Formula	Space group	Theory	Remark	Result
ScZr2Fe	Immm	r2SCAN	-	mean spins by Hirshfeld partitioning (Fe) 1.34 μB
Co2Sc2Si	Immm	r2SCAN	-	mean spins by Hirshfeld partitioning (Co) 0.90 μB
Te9V2	C2/c	r2SCAN	-	mean spins by Hirshfeld partitioning (V) 1.52 μB
CoRh5Ta6	Immm	r2SCAN	-	mean spins by Hirshfeld partitioning (Co) 1.18 μB
FeHf2Ta	P4/mmm	r2SCAN	-	mean spins by Hirshfeld partitioning (Fe) 1.15 μB
Al10Fe2Th	Cmcm	r2SCAN	The state that began with all its spins parallel has lost its moments, and lies 9.6 meV per spin above this order in r2SCAN, which is far less than parallel spins do in the model. So its spins don't follow the model, and none of these values can be relied on	mean spins by Hirshfeld partitioning (Fe) 1.01 μB
MgZrCo	Cmcm	r2SCAN	With all its spins parallel, the crystal lies 15 meV per spin above this order in r2SCAN, which is far less than in the model. So its spins don't follow the model, and none of these values can be relied on	mean spins by Hirshfeld partitioning (Co) 0.88 μB
FeRuScTa	F-43m	r2SCAN	The state that began with all its spins parallel has lost its moments, and lies 9.5 meV per spin above this order in r2SCAN, which is far less than parallel spins do in the model. So its spins don't follow the model, and none of these values can be relied on	mean spins by Hirshfeld partitioning (Fe) 0.93 μB